First-principles data

Task: estimate the PET-OMat-S (machine-learned potential) result for tetragonal RuNiAl₂ (space group P4/mmm) (remark: without LO-TO splitting).
Answer: highest optical phonon frequency at Γ 376 1/cm

Task: estimate the WC result for orthorhombic NiPt₃Te₄ (space group Fmmm).
Answer: DOS within ~0.2 eV of E_F 0.334 states/eV per atom

Q: What does HSE03+SOC give for TiRh2Al5 (space group Cm) (+1.6% uniaxial strain along [001])?
A: The calculated energy gap is 0.00 eV.

When Cu (Fm-3m) is measured, the bulk modulus is 142 GPa (isothermal).
Task: estimate the PBEsol result for cubic Cu (copper) (space group Fm3̄m).
Answer: K_0 165 GPa